r²SCAN gives LaFe2Si2 (space group I4/mmm) a mean Bader charge on lanthanum atoms of 1.49 e, a mean Bader charge on iron atoms of -0.03 e and a mean Bader charge on silicon atoms of -0.72 e.
r²SCAN gives Sn2RhBaGe (space group I4mm, tetragonal) a 5p-projected electron count per Sn site in the occupied bands of 2.7, a barycentre of the filled part of the Sn 5p band referenced to the Fermi energy of -2.79 eV, a 4s-projected electron count per Ge site in the occupied bands of 1.6, a barycentre of the filled part of the Ge 4s band referenced to the Fermi energy of -8.15 eV, a 4p-projected electron count per Ge site in the occupied bands of 2.9 and a barycentre of the filled part of the Ge 4p band referenced to the Fermi energy of -2.55 eV.
r²SCAN gives Sn6V6Ti (space group P6/mmm, hexagonal) an atomization energy per atom of 4.18 eV atom⁻¹.
r²SCAN gives C9H10BrNO4S (space group P-1, triclinic) a r2SCAN gap without SOC of 3.91 eV.